Computed values

compound, space group, functional, remark, K_0 [GPa]
Zn3HgSe4, Cm, DFT-PBEsol, -, 60
B4P2AsSb, R3m, DFT-PBEsol, -, 140
YScSe2, P-3m1, DFT-PBEsol, -, 87
TiMn2Pt3, Cmmm, DFT-PBEsol, not the ground state, 185